DFT results

compound & space group & functional & E$_{f}$ [eV/atom] \\
\hline
rhombohedral K$_{2}$TlAsBr$_{6}$ & No. 146 & r²SCAN+rVV10 & -1.14 \\
YGaGe & I41md & r2SCAN & -0.70 \\
monoclinic K$_{2}$BiF$_{8}$ & No. 12 & r2SCAN & -2.26 \\
monoclinic Y$_{8}$GaSn$_{2}$ & No. 12 & r2SCAN & -0.45 \\
MgZn10In & Pmmm & r2SCAN & 0.03 \\
Sr4NiRh2C5 & C2/m & r2SCAN & -0.23 \\
hexagonal MnRh$_{3}$Ge$_{2}$ & No. 194 & r2SCAN & -0.49 \\
LaAgSnSe3 & P21/m & r²SCAN+rVV10 & -1.12 \\
triclinic Pd$_{4}$Ge & No. 2 & r2SCAN & -0.34 \\
NbMnRuSi & F-43m & r2SCAN & -0.43 \\
monoclinic Sn$_{6}$PoSe$_{5}$ & No. 12 & r²SCAN+rVV10 & -0.37 \\
triclinic C$_{11}$H$_{11}$F$_{3}$N$_{2}$O$_{4}$S & No. 2 & r²SCAN+rVV10 & -0.48 \\
rhombohedral Ba$_{6}$Sr$_{8}$Ir & No. 148 & r2SCAN & -0.07 \\
Ca5As8 & C2/m & r²SCAN+rVV10 & -1.00 \\
orthorhombic La$_{5}$RuIn$_{2}$ & No. 55 & r2SCAN & -0.48 \\
monoclinic Cu$_{10}$In$_{7}$ & No. 12 & r2SCAN & -0.05 \\
rhombohedral HoAl$_{3}$ & No. 166 & r2SCAN & -0.47 \\
K3Ru2O6 & R3 & r2SCAN & -1.47 \\
rhombohedral Hf$_{2}$PSe$_{2}$ & No. 166 & r²SCAN+rVV10 & -1.50 \\
trigonal CaPbCoF$_{6}$ & No. 163 & r²SCAN+U & -3.00 \\
La2FeCuC & P4/mmm & r2SCAN & -0.11 \\
tetragonal Pd$_{8}$In$_{2}$Se & No. 123 & r2SCAN & -0.45 \\
monoclinic Tl$_{2}$PuSbTe$_{4}$ & No. 10 & r²SCAN+rVV10 & -0.63 \\
monoclinic La$_{6}$Pt$_{3}$Ge & No. 11 & r2SCAN & -0.97 \\